TaN (tantalum(III) nitride) in No. 189, argon trapped by the nitrogen vacancy, Ar coordinated by 5 Ta and 4 N / DFT-r2SCAN / d_min(Ar-Ta) 2.24 Å / d_min(Ar-N) 2.75 Å / off-centre distance of argon from the closest ideal nitrogen site (vacated) 0.20 Å